First-principles data

Within r2SCAN, the (10-12) surface of Ga4As in P-3m1 is found to have a work function of 4.74 eV.